Computed values

HSE06-D3(BJ)//r2SCAN+rVV10 with a CCSD(T) cluster correction run on H-covered Si(110), reaction SnCl4(g) + H* → SnCl3* + HCl(g) (exchange with a surface group; the two bonds swap partners) at a surface Si atom, 1.25 nm² cell (remark: not checked against measurements) finished: energy barrier measured from the adsorbed state = 2.19 eV, apparent barrier referenced to separated reactants = 1.77 eV, Ea,rev (from adsorbed products) = 2.22 eV, overall barrier height, largest energy difference between any state and a later, higher one, counting desorption = 2.19 eV
rev-vdW-DF2//r2SCAN+rVV10 run on dehydrated a-SiO₂ (1.4 free OH nm⁻², strained and exposed Si), reaction B2H6 → B2H5* + H* (in which further bonds part too, opening one of the surface's Si-O bonds), 1.45 nm² cell (remark: r2SCAN+rVV10 missed its lab check on barriers; one patch of a glass that a learned potential made; the slab has a lower form) finished: reaction barrier from the adsorbed state = 0.57 eV, transition-state energy referenced to the reactants at infinite separation = 0.19 eV